Formula & Space group & Theory & Result \\
\hline
CsTlF4 & I41/a, No. 88 & HSE06 & computed E_g 4.80 eV \\
Li6NbPS8 & Pm, No. 6 & r²SCAN & density ρ 2.11 g cm⁻³; ΔE vs. competing phases 11 meV per atom; cohesive energy E_c 3.89 eV per atom \\